| Compound | Space group | Case | Method | Computed minimum direct energy gap [eV] |
|---|---|---|---|---|
| Al3 As1 N2 | I-4m2, no. 119 | +1.5% equibiaxial strain in (001) | r2SCAN+D4 | 0.699 |